DFT results

When the gas-phase DEA channel InCl2(NiPr2) + e⁻ → InCl2⁻ + NiPr2 is calculated with r2SCAN-D4//ωB97X-D3(BJ) (remark: not checked against measurements), the thermodynamic threshold (T = 0 K) is -1.06 eV.
We ran ωB97M-V//ωB97X-D3(BJ) on the gas-phase dissociative electron attachment e⁻ + BH2(NEtMe) → BH2⁻ + NEtMe (remark: not checked against measurements; a ground state's spin is unsure) and found that its thermodynamic threshold (T = 0 K) is 5.38 eV.